Calculated properties

PET-OMAD-S (machine-learned potential) gives Ga5PAs4 [I-4] an elastic tensor component C44 of 50.70 GPa, a ν_VRH of 0.258, a hardness (Vickers, empirical estimate) of 5.781 GPa, a longitudinal sound speed in the polycrystalline material of 4.800 km/s, a polycrystalline shear wave velocity of 2.742 km/s and a Debye temperature (elastic) of 323.0 K.
PET-MAD-S 1.6 (machine-learned potential) predicts that ZrHf3N4 [I4/mmm] has an elastic tensor component C44 of 88.61 GPa, a ν_VRH of 0.259, a longitudinal sound speed in the polycrystalline material of 5.739 km/s, a polycrystalline shear wave velocity of 3.274 km/s and a Debye temperature (elastic) of 476.3 K.
MACE-MPA-0+D3(BJ) (machine-learned potential) predicts that CsRb2ReO4 [#82] has an elastic tensor component C44 of 9.26 GPa, a ν_VRH of 0.343, a longitudinal sound speed in the polycrystalline material of 3.088 km/s, a polycrystalline shear wave velocity of 1.510 km/s and a Debye temperature (elastic) of 180.2 K.
SevenNet-0 (machine-learned potential) predicts that CoNi2 [I4/mmm] has an elastic tensor component C44 of 105.2 GPa, a ν_VRH of 0.338, a longitudinal sound speed in the polycrystalline material of 5.756 km/s, a polycrystalline shear wave velocity of 2.850 km/s and a Debye temperature (elastic) of 429.6 K.
PET-OMat-S (machine-learned potential) predicts that ordered BeZn0.5Hg0.5S2 [#111] has an elastic tensor component C44 of 45.01 GPa, a ν_VRH of 0.293, a longitudinal sound speed in the polycrystalline material of 5.139 km/s, a polycrystalline shear wave velocity of 2.779 km/s and a Debye temperature (elastic) of 348.7 K.
MACE-MPA-0 (machine-learned potential) predicts that zinc tantalate (ZnTa2O6) [#136] has an elastic tensor component C44 of 75.52 GPa, a ν_VRH of 0.301, a longitudinal sound speed in the polycrystalline material of 6.005 km/s, a polycrystalline shear wave velocity of 3.206 km/s and a Debye temperature (elastic) of 467.1 K.
PET-OMAD-S (machine-learned potential) predicts that ordered Ga0.2Al0.8As0.6P0.4 [#160] has an elastic tensor component C44 of 33.01 GPa, a ν_VRH of 0.277, a hardness (Vickers, empirical estimate) of 5.731 GPa, a longitudinal sound speed in the polycrystalline material of 5.899 km/s, a polycrystalline shear wave velocity of 3.278 km/s and a Debye temperature (elastic) of 388.9 K.
MACE-MPA-0 (machine-learned potential) gives KRhO2 [#164] an elastic tensor component C44 of 22.32 GPa, a ν_VRH of 0.320, a longitudinal sound speed in the polycrystalline material of 5.377 km/s, a polycrystalline shear wave velocity of 2.765 km/s and a Debye temperature (elastic) of 386.7 K.
PET-OMAD-S (machine-learned potential) predicts that magnesium boron nitride (Mg3BN3) [#123] has an elastic tensor component C44 of 38.60 GPa, a ν_VRH of 0.282, a longitudinal sound speed in the polycrystalline material of 8.530 km/s, a polycrystalline shear wave velocity of 4.698 km/s and a Debye temperature (elastic) of 707.6 K.
SevenNet-l3i5 (machine-learned potential) predicts that TiTaAgAl5 [P4/mmm] has an elastic tensor component C44 of 28.70 GPa, a ν_VRH of 0.384, a longitudinal sound speed in the polycrystalline material of 5.158 km/s, a polycrystalline shear wave velocity of 2.240 km/s and a Debye temperature (elastic) of 297.6 K.
MACE-MPA-0 (machine-learned potential) gives MoCoSi [P-62m] an elastic tensor component C44 of 173.3 GPa, a ν_VRH of 0.318, a longitudinal sound speed in the polycrystalline material of 7.048 km/s, a polycrystalline shear wave velocity of 3.644 km/s and a Debye temperature (elastic) of 525.1 K.
PET-OMat-S (machine-learned potential) predicts that Y3Zn2Ga [P4/mmm] has an elastic tensor component C44 of 47.16 GPa, a ν_VRH of 0.275, a longitudinal sound speed in the polycrystalline material of 4.191 km/s, a polycrystalline shear wave velocity of 2.334 km/s and a Debye temperature (elastic) of 272.4 K.
PET-OMAD-S (machine-learned potential) gives ordered Rb0.5K0.5ZnSb [#164] an elastic tensor component C44 of 11.82 GPa, a ν_VRH of 0.214, a longitudinal sound speed in the polycrystalline material of 3.480 km/s, a polycrystalline shear wave velocity of 2.099 km/s and a Debye temperature (elastic) of 218.8 K.
PET-MAD-S 1.6 (machine-learned potential) predicts that Sr3STe2 [#139] has an elastic tensor component C44 of 18.24 GPa, a ν_VRH of 0.234, a longitudinal sound speed in the polycrystalline material of 4.013 km/s, a polycrystalline shear wave velocity of 2.366 km/s and a Debye temperature (elastic) of 240.5 K.
DFT (PBEsol) gives LiNbRhGa [F-43m] an elastic tensor component C44 of 121.6 GPa, a ν_VRH of 0.289, a longitudinal sound speed in the polycrystalline material of 5.852 km/s, a polycrystalline shear wave velocity of 3.188 km/s and a Debye temperature (elastic) of 439.8 K.
DFT (PBEsol) predicts that TaRhCo4 [F-43m] has an elastic tensor component C44 of 104.0 GPa, a highest spin moment of any atom of 1.346 Bohr magnetons, a ν_VRH of 0.319, a longitudinal sound speed in the polycrystalline material of 5.637 km/s, a polycrystalline shear wave velocity of 2.905 km/s and a Debye temperature (elastic) of 424.1 K.